When a Σ = 83 (119) symmetric tilt grain boundary about the [1-10] axis in fcc Cu is calculated with GGA-PBEsol (remark: not checked against measurements; the cut leaves faces that lie above the crystal's plain ones; may depend on the cell's size), the separation energy is 3.33 J/m2.
When the Fe (bcc) Sigma 19 (532)/[-111] symmetric tilt boundary is calculated with GGA-PBEsol (remark: not checked against measurements; may depend on the cell's size), the separation energy is 4.80 J/m2.
When the (21-32) twin in hcp Ru is calculated with GGA-PBEsol (remark: not checked against measurements), the separation energy is 5.28 J/m2.
When hcp-Zr symmetric tilt GB, GB plane (20-25), tilt axis [1-210] is calculated with RPBE (remark: not checked against measurements; the work of separation may be too high; may depend on the cell's size), the separation energy is 2.74 J/m2.
When the bcc Mo(110) / 7.1 F atoms per nm² / bcc Mo(110) junction (listed from the bottom up, close-packed rows parallel) is calculated with r²SCAN (remark: this method missed its lab check; an idealized interface), the W_sep (weakest cleavage plane) is 2.44 J/m2.
We ran r²SCAN on hcp-Ti symmetric tilt GB, GB plane (11-25), tilt axis [1-100] (remark: not checked against measurements; r2SCAN puts another bulk phase lower; a lower structure may exist; the work of separation may be too high; may not be converged; may depend on the cell's size; the boundary is a wide layer) and found that its separation energy is 3.68 J/m2.
When the CsCl-type NiAl(110) / O (3.4 atoms/nm²) / CsCl-type NiAl(110) stack (stacking from bottom to top, close-packed rows parallel) is calculated with RPBE (remark: the same calculation in r2SCAN missed its lab check; an idealized interface), the W_sep (weakest cleavage plane) is 2.24 J/m2.
When the [001] symmetric tilt GB Σ13(510) of bcc-Ta is calculated with RPBE (remark: not checked against measurements), the separation energy is 3.56 J/m2.
When the Σ5 (001) twist grain boundary in C11b WSi2 is calculated with GGA-PBEsol (remark: not checked against measurements; a lower structure may exist; the cut leaves faces that lie above the crystal's plain ones), the separation energy is 3.76 J/m2.
When hcp-Os symmetric tilt GB, GB plane (10-13), tilt axis [1-210] is calculated with GGA-PBEsol (remark: not checked against measurements), the separation energy is 7.29 J/m2.
When the Σ9(771)/(-5-57)[1-10] asymmetric tilt grain boundary of fcc iridium is calculated with r²SCAN (remark: not checked against measurements; may depend on the cell's size), the separation energy is 4.47 J/m2.
When the Σ57 (558)[1-10] symmetric tilt grain boundary in bcc Nb is calculated with r²SCAN (remark: not checked against measurements; may depend on the cell's size), the separation energy is 4.28 J/m2.
When the Σ9 (114)[1-10] symmetric tilt grain boundary in rock-salt TiC is calculated with RPBE (remark: not checked against measurements), the separation energy is 2.85 J/m2.
When fcc gold bicrystal with a Σ3 [1-10] asymmetric tilt boundary joining (771) and (113) planes is calculated with r²SCAN (remark: not checked against measurements), the separation energy is 1.86 J/m2.
We ran HSE06 on the Σ11 (77-1)/(-5-57)[1-10] asymmetric tilt grain boundary in diamond-cubic C (remark: not checked against measurements; a lower structure may exist) and found that its separation energy is 7.46 J/m2.
We ran r²SCAN on the (023) twin in C54 TiSi2 (taking a as the shortest and c as the longest cell axis) (remark: not checked against measurements) and found that its separation energy is 2.62 J/m2.
We ran GGA-PBEsol on the Σ53 (950)[001] symmetric tilt grain boundary in bcc W (remark: not checked against measurements) and found that its separation energy is 5.23 J/m2.
We ran r²SCAN on the Σ77 (645)[11-2] symmetric tilt grain boundary in CsCl-type RuAl (remark: not checked against measurements) and found that its separation energy is 4.16 J/m2.
When the Σ67 (337)[1-10] symmetric tilt grain boundary in rock-salt TaC is calculated with GGA-PBEsol (remark: not checked against measurements), the separation energy is 4.58 J/m2.
We ran GGA-PBEsol on the (0001) twin boundary of WC-structured MoP (remark: not checked against measurements) and found that its separation energy is 6.10 J/m2.
We ran GGA-PBEsol on the Σ11 (113)[1-10] symmetric tilt grain boundary in rock-salt TiN (remark: not checked against measurements) and found that its separation energy is 2.70 J/m2.
When the Σ19 (116)[1-10] symmetric tilt grain boundary in diamond-cubic Si is calculated with HSE06 (remark: not checked against measurements; a lower structure may exist; may depend on the cell's size), the separation energy is 2.25 J/m2.
When the (1 0 11)[010] symmetric tilt grain boundary in C11b MoSi2 is calculated with r²SCAN (remark: not checked against measurements), the separation energy is 3.19 J/m2.
We ran r²SCAN on a Σ17 (410)/[001] symmetrical tilt boundary in FCC Rh (remark: not checked against measurements) and found that its separation energy is 3.92 J/m2.
We ran RPBE on the MnP-type NiSi(010) / S (7 atoms/nm²) / MnP-type NiSi(010) stack (stacking from bottom to top, close-packed rows parallel) (remark: the same calculation in r2SCAN missed its lab check; an idealized interface) and found that its W_sep (weakest cleavage plane) is 0.32 J/m2.
When the Rh2Si-terminated MnP-type RhSi(101) / 7.7 Cl atoms per nm² / Rh2Si-terminated MnP-type RhSi(101) junction (stack order from bottom to top, close-packed directions parallel, twin-related electrodes) is calculated with RPBE (remark: the same calculation in r2SCAN missed its lab check; an idealized interface; the parted faces rebuild; a small or negative work is unsure), the W_sep (weakest cleavage plane) is 0.01 J/m2.
We ran GGA-PBEsol on a Σ17 (334)/[1-10] symmetrical tilt boundary in FCC Al (remark: not checked against measurements) and found that its separation energy is 1.65 J/m2.
When the θ-CuAl2/O/θ-CuAl2 stack ((110) leads, Al-terminated bottom lead, Al2-terminated top lead, 27.8 O atoms/nm²) (stacking from bottom to top, close-packed rows parallel) is calculated with GGA-PBEsol (remark: the same calculation in r2SCAN missed its lab check; an idealized interface; the parted faces rebuild; a lower structure may exist), the W_sep (weakest cleavage plane) is 1.93 J/m2.
When the Σ3 (110)/(114)[1-10] asymmetric tilt grain boundary in L12 Al3Sc is calculated with GGA-PBEsol (remark: not checked against measurements; a lower structure may exist), the separation energy is 2.64 J/m2.
We ran r²SCAN on the (012) twin boundary in monoclinic HfO2 (remark: not checked against measurements; a lower structure may exist; the cut leaves faces that lie above the crystal's plain ones; may depend on the cell's size; the boundary is a wide layer) and found that its separation energy is 2.56 J/m2.
We ran GGA-PBEsol on the CsCl-type RhAl(110) / 8 O atoms per nm² / CsCl-type RhAl(110) junction (listed from the bottom up, close-packed rows parallel) (remark: the same calculation in r2SCAN missed its lab check; an idealized interface; the parted faces rebuild; a lower structure may exist) and found that its W_sep (weakest cleavage plane) is 2.58 J/m2.
We ran GGA-PBEsol on the Σ59 [11-2](7-13) STGB in FCC Ag (remark: not checked against measurements) and found that its separation energy is 1.75 J/m2.